tungsten molybdenum nitride (WMo3N2) in #115 by DFT-PBEsol → electronic DOS in a window of about ±0.4 eV centered on the Fermi energy 0.588 states/eV per atom
C4NTi4W in #166, neutral V_C (next to 3 Ti and 3 W), cell size N_atoms = 40 by DFT-r2SCAN → electronic DOS in a window of about ±0.4 eV centered on the Fermi energy 0.294 states/eV per atom
Pt2In3 in P-3m1, Zr substituting for In (6-fold site), 1 in 18 by DFT-PBEsol → electronic DOS in a window of about ±0.4 eV centered on the Fermi energy 0.287 states/eV per atom
Mg-La compound Mg4La3 in #139, neutral La_i, cell size N_atoms = 35 by MGGAC → electronic DOS in a window of about ±0.4 eV centered on the Fermi energy 0.811 states/eV per atom
Mg-Ti-Rh-Zn compound MgTiRh4Zn2 in #123, Cd_Zn (site 1 of 2), on 1 of 8 sublattice sites by WC → electronic DOS in a window of about ±0.4 eV centered on the Fermi energy 0.443 states/eV per atom
La-Ag-Al compound LaAg6Al2 in #123, neutral V_La, cell size N_atoms = 36 by DFT-PBEsol → electronic DOS in a window of about ±0.4 eV centered on the Fermi energy 0.426 states/eV per atom
orthorhombic Cu2GeSe3 in Imm2 by DFT-HSE06 → electronic DOS in a window of about ±0.4 eV centered on the Fermi energy 0.057 states/eV per atom
calcium cobalt palladium germanide (CaCoPdGe2) in #119, neutral V_Pd, cell size N_atoms = 25 by HISS → electronic DOS in a window of about ±0.4 eV centered on the Fermi energy 0.323 states/eV per atom, spin polarization near the Fermi level 5.84 %, net spin magnetisation per cell 8.223 μ_B, highest spin moment of any atom 1.904 μ_B
BaSbP2 in C2/m by DFT-HSE06 → electronic DOS in a window of about ±0.4 eV centered on the Fermi energy 0.035 states/eV per atom
BaNbP2O8 in P-3m1 by DFT (LDA) → electronic DOS in a window of about ±0.4 eV centered on the Fermi energy 0.368 states/eV per atom
MnFe3Co3 in Fmm2 by MS1 → electronic DOS in a window of about ±0.4 eV centered on the Fermi energy 0.649 states/eV per atom, spin polarization near the Fermi level -12.36 %, highest spin moment of any atom 2.633 μ_B
AgCu4Al3 in Pmma, Au substituting for Ag, 1 in 4 by DFT-PBEsol → electronic DOS in a window of about ±0.4 eV centered on the Fermi energy 0.233 states/eV per atom
hafnium ruthenium carbide (HfRu3C) in #221, P_C, on 1 of 8 sublattice sites by DFT-r2SCAN → electronic DOS in a window of about ±0.4 eV centered on the Fermi energy 0.321 states/eV per atom
scandium platinum arsenide (ScPt5As) in #123 by LDA (VWN) (remark: doubtful: the average over energy may be far from the value at the Fermi level itself, and can even change the other way) → electronic DOS in a window of about ±0.4 eV centered on the Fermi energy 0.263 states/eV per atom
Ti-Ru-Ga compound Ti5Ru4Ga in #123, Al_Ga, on 1 of 4 sublattice sites by DFT-r2SCAN → electronic DOS in a window of about ±0.4 eV centered on the Fermi energy 0.534 states/eV per atom
Ca-Ni-Zn compound CaNi2Zn3 in #191, Sn_Zn (site 1 of 2), 11.1% Sn doping by OFR2 → electronic DOS in a window of about ±0.4 eV centered on the Fermi energy 0.510 states/eV per atom
MoS3SeV in #6 by r2SCAN+D3(BJ)-ATM → electronic DOS in a window of about ±0.4 eV centered on the Fermi energy 0.506 states/eV per atom
Pt-Cu-Ga compound Pt2CuGa in #139, neutral V_Cu, cell size N_atoms = 32 by DFT-r2SCAN → electronic DOS in a window of about ±0.4 eV centered on the Fermi energy 0.264 states/eV per atom
Hf4SSe4Te3 in #1, neutral V_Hf (next to 2 S and 4 Se), cell size N_atoms = 24 by r2SCAN+D3(BJ) (remark: doubtful: the cell, or its vacuum, may be too small for this result) → electronic DOS in a window of about ±0.4 eV centered on the Fermi energy 0.346 states/eV per atom
Pt-Au compound Pt4Au3 in #166 by WC → electronic DOS in a window of about ±0.4 eV centered on the Fermi energy 0.992 states/eV per atom
L12 Fe3Pt in Pm-3m, Au substituting for Pt, 1 in 8 by DFT-PBEsol → electronic DOS in a window of about ±0.4 eV centered on the Fermi energy 1.200 states/eV per atom, spin polarization near the Fermi level -29.89 %, net spin magnetisation per cell 64.62 μ_B, highest spin moment of any atom 2.646 μ_B
titanium manganese sulfide (Ti2MnS6) in #12 by rVV10 → electronic DOS in a window of about ±0.4 eV centered on the Fermi energy 0.275 states/eV per atom, spin polarization near the Fermi level -19.87 %, highest spin moment of any atom 2.728 μ_B
Sc6Sb5Se in C2/m by DFT-PBEsol → electronic DOS in a window of about ±0.4 eV centered on the Fermi energy 0.290 states/eV per atom
Sr-Y-Ag compound Sr2YAg2 in #127, Cd_Ag, on 1 of 12 sublattice sites by DFT-r2SCAN → electronic DOS in a window of about ±0.4 eV centered on the Fermi energy 0.856 states/eV per atom
Cu-In-Ga compound Cu6InGa in #187, neutral V_Cu (site 1 of 2), cell size N_atoms = 24 by HISS → electronic DOS in a window of about ±0.4 eV centered on the Fermi energy 0.250 states/eV per atom
GaAlSb2 in C222 by r2SCAN+D3(BJ)-ATM → electronic DOS in a window of about ±0.4 eV centered on the Fermi energy 0.330 states/eV per atom
2×2×2 charge-density-wave Se2Ti by HSE06+D3(BJ) (remark: doubtful: the result may owe much to the strain of another method's geometry) → electronic DOS in a window of about ±0.4 eV centered on the Fermi energy 0.139 states/eV per atom
titanium platinum silicide (Ti3Pt4Si4) in #12, Ga_Si (next to 6 Pt and 3 Ti), on 1 of 12 sublattice sites by optPBE-vdW → electronic DOS in a window of about ±0.4 eV centered on the Fermi energy 0.556 states/eV per atom
Mg-Sc-Cu compound Mg2ScCu in #99, neutral V_Cu, cell size N_atoms = 32 by DFT (LDA) → electronic DOS in a window of about ±0.4 eV centered on the Fermi energy 0.767 states/eV per atom
Hf2ZrTaS8 in Cm by optB86b-vdW → electronic DOS in a window of about ±0.4 eV centered on the Fermi energy 0.290 states/eV per atom
1T-SiTe2 in P-3m1, Au substituting for Si, 25% Au by DFT-HSE06 → electronic DOS in a window of about ±0.4 eV centered on the Fermi energy 0.429 states/eV per atom
Y5NiPb3 in P63/mcm, neutral Pb-on-Y antisite (8-fold site), 36-atom cell by BLYP → electronic DOS in a window of about ±0.4 eV centered on the Fermi energy 0.718 states/eV per atom